DFT results

With r²SCAN+rVV10, we obtain for Sc5RbTe8 [#12] a rigidity modulus of 20.3 GPa, a modulus of elasticity in tension of 51.0 GPa, a Poisson's coefficient ν of 0.25, a ρ_calc of 5.03 g/cm^3, a bulk modulus under hydrostatic loading of 34.2 GPa and a universal anisotropy index (5G_V/G_R + K_V/K_R − 6) of 0.30.

With DFT-r2SCAN, we obtain for Au3Sr6P [#14] a ⟨q_Bader⟩(Sr) of 1.30 e, a ⟨q_Bader⟩(Au) of -1.90 e and a ⟨q_Bader⟩(P) of -2.13 e.

Calculations on ZnCuIrMg [#47] with DFT-r2SCAN yield an absorptive part of the interband relative permittivity at 0.5 eV of 61, an absorptive part of the interband relative permittivity at 0.75 eV of 39, an absorptive part of the interband relative permittivity at 1 eV of 31, an absorptive part of the interband relative permittivity at 1.25 eV of 23, an absorptive part of the interband relative permittivity at 1.5 eV of 20 and an absorptive part of the interband relative permittivity at 2 eV of 15.

Calculations on IrCaGe2 [#63] with DFT-r2SCAN yield an average interband contribution to Im(ε) in the 800–2500 nm range of 23.

Calculations on hexagonal CsCdCl3 [P63/mmc] with r²SCAN+rVV10 yield a 5p orbital population per Cs atom (occupied states) of 6.0, an occupied Cs 5p band center relative to the valence band maximum of -5.93 eV, a 4d orbital population per Cd atom (occupied states) of 10, an occupied Cd 4d band center relative to the valence band maximum of -6.61 eV, a 3p orbital population per Cl atom (occupied states) of 5.7 and an occupied Cl 3p band center relative to the valence band maximum of -1.20 eV.

With DFT-r2SCAN, we obtain for AlGa2Rh4Y [#166] an average interband contribution to Im(ε) in the 800–2500 nm range of 26.

Calculations on Ni2IrSn [P4/mmm] with DFT-r2SCAN yield a real relative permittivity (n² − k²) at 633 nm of -3.6 and an ε_2 at 633 nm of 28.

Calculations on chalcopyrite Ga2AsP [I-42d] with r²SCAN shifted to the HSE06 gap yield a n_∞ of 3.11, an electronic dielectric constant of 9.66, an index of refraction at 589 nm of 3.56, a Δn (long-wavelength limit) of 0.003, a birefringence Δn at 589 nm of 0.006 and an optical absorption edge at 1 μm⁻¹ (direct transitions only) of 2.11 eV.